Simulation summary

CuPd₂Sc (space group #225) | r2SCAN | density of states at the Fermi energy 0.59 per eV per atom
MnNbTa (space group #107) | r2SCAN | density of states at the Fermi energy 0.39 per eV per atom
SrLaSn (space group P63/mmc) | r2SCAN | density of states at the Fermi energy 0.77 per eV per atom
Rh₃Ni₄Co₂ (space group #2) | r2SCAN | density of states at the Fermi energy 0.90 per eV per atom
GaTiZr (space group #129) | r2SCAN | density of states at the Fermi energy 0.66 per eV per atom
Co₃Sc₂Si (space group #166) | r2SCAN | density of states at the Fermi energy 0.53 per eV per atom
FeSc₂GeC (space group #123) | r2SCAN | density of states at the Fermi energy 0.30 per eV per atom
PtLi₂Sb (space group #216) | r2SCAN | density of states at the Fermi energy 0.30 per eV per atom
ordered BaPt₂Sb₁.₅As₀.₅ (space group #115) | r2SCAN | density of states at the Fermi energy 0.55 per eV per atom
Pd₃Fe₂ (space group #63) | r2SCAN | density of states at the Fermi energy 0.52 per eV per atom
Al₄PtIr₃La₂ (space group #115) | r2SCAN | density of states at the Fermi energy 0.53 per eV per atom
FeZn2Ga (space group I4/mmm) | r2SCAN | density of states at the Fermi energy 0.34 per eV per atom